Computed values

We ran RPBE//r²SCAN+rVV10 on the ligand transfer F* + Zn(CH3)2 → CH3* + ZnF(CH3), which hands CH3 to a top Al atom (originally bonded to 3 O and 3 F) on fluorinated α-Al2O3(0001), with 15.3 F per nm² (1.37 nm² cell) (remark: not checked against measurements; a surface atom is also pulled from its site) and found that its energy of reaction from the isolated reactants to the adsorbed products, without desorption is 1.53 eV.